At the PBEsol ΔSCF on r2SCAN+rVV10 geometries level, a surface Al atom (bonded to 9 Al, and to F of the adsorbate; 0.2 Å above the adsorbate-free surface's top heavy atom) beside reacted hexafluorobutadiene (split into 2 × F (on Al) and C4F4 (on Al)) on clean Al(111) (adsorbed at an areal density of 0.91/nm²) (remark: its lab check passed, but had no case like this; other products may be lower) shows an Al 2p3/2 core-level binding energy (CLBE, Fermi-level reference, aligned to one measured peak) of 72.86 eV and an Al 2p3/2 relative binding energy (substrate line set to zero) of 0.22 eV. At the PBEsol ΔSCF on r2SCAN+rVV10 geometries level, an Al atom (in C2H6Al; bonded to 2 C, and to 3 Rh of the surface) of the adsorbed product of the step AlMe3 → AlMe2* + Me* on bare Rh(111) (coverage 1.01 per nm²) (remark: its lab check passed, but had no case like this; its calibration, in a metal, may not carry over; the product may have lower forms) shows an Al 2p3/2 core-level binding energy (CLBE, Fermi-level reference, aligned to one measured peak) of 72.54 eV. According to HSE06 ΔSCF on r2SCAN+rVV10 geometries, a surface Al atom (bonded to 3 N and F; 1.8 Å below the adsorbate-free surface's top heavy atom; one of 2 alike) beside intact adsorbed PH3 on AlN(0001) with 0.75 F per top-layer Al atom (adsorbed at an areal density of 1.00/nm²) (remark: its lab check passed, but had no case like this; the slab has an unscreened polarization field; the slab's own field lowers the top's lines by roughly 0.55 eV against the substrate's; its calibration, in a metal, may not carry over; a bond of the surface opens) has an Al 2p3/2 core-level binding energy (CLBE, from the surface's pre-adsorption vacuum level, aligned to one measured peak) of 81.00 eV. According to r2SCAN ΔSCF on r2SCAN+rVV10 geometries, a surface Al atom (bonded to 4 O, and to Br of the adsorbate; 1.6 Å below the adsorbate-free surface's top heavy atom) beside reacted HBr (split into Br (on Al) and H (on O)) on hydroxylated α-Al2O3(0001) substrate with 5.1 × 10¹⁴ terminal and 5.1 × 10¹⁴ bridging OH groups per cm² (adsorbed at an areal density of 0.73/nm²) (remark: its lab check passed, but had no case like this; its calibration, in a metal, may not carry over; other products may be lower) has an Al 2p3/2 core-level binding energy (CLBE, from the surface's pre-adsorption vacuum level, aligned to one measured peak) of 80.34 eV. At the r2SCAN ΔSCF on r2SCAN+rVV10 geometries level, an Al atom (in CH3AlCl; bonded to C and Cl, and to 2 O of the surface) of reacted AlMe2Cl (split into CH3AlCl (on Cu and O) and CH3O (with O from the slab, with no bond to the surface)) on clean Cu2O(111) surface (adsorbed at an areal density of 0.81/nm²) (remark: its lab check passed, but had no case like this; another termination may be more stable; the surface is metastable, as it has a lower form; its calibration, in a metal, may not carry over; other products may be lower) shows an Al 2p3/2 core-level binding energy (CLBE, from the surface's pre-adsorption vacuum level, aligned to one measured peak) of 79.39 eV. According to HSE06 ΔSCF on r2SCAN+rVV10 geometries, an Al atom (in C4H10AlO; bonded to O and C, and to Cl of the surface) of reacted AlMe2(OiPr) (split into C4H10AlClO (with Cl from the slab, with no bond to the surface) and CH3 (on Si)) on Si(111), with one Cl on each top Si atom (coverage 0.87 per nm²) (remark: its lab check passed, but had no case like this; its calibration, in a metal, may not carry over; other products may be lower) has an Al 2p3/2 core-level binding energy (CLBE, from the surface's pre-adsorption vacuum level, aligned to one measured peak) of 79.70 eV. At the PBEsol ΔSCF on r2SCAN+rVV10 geometries level, an Al atom (in C2H6Al; bonded to 2 C, and to 2 O of the surface) of the adsorbed product of the step O-H* + AlMe3 → O-AlMe2* + CH4 on α-quartz SiO2(10-10) with 7.6 vicinal silanols per nm² (coverage 0.76 per nm²) (remark: its lab check passed, but had no case like this; its calibration, in a metal, may not carry over; the product may have lower forms) shows an Al 2p3/2 core-level binding energy (CLBE, from the surface's pre-adsorption vacuum level, aligned to one measured peak) of 78.76 eV.